When an O atom (bonded to 2 Ga and 1 Zn; 3.92 Å from the defect) at interstitial H (charge +1; as a hydroxyl; nearest metals Zn at 2.2 Å, Zn at 2.4 Å, Zn at 2.5 Å, Ga at 2.7 Å and Zn at 2.9 Å) in amorphous oxide of Ga and Zn in the atomic ratio 2:1 is calculated with LAK on r2SCAN geometries (remark: such values missed their lab check; a learned potential made the glass), the ¹⁷O quadrupole coupling constant (C_Q) is 4.43 MHz.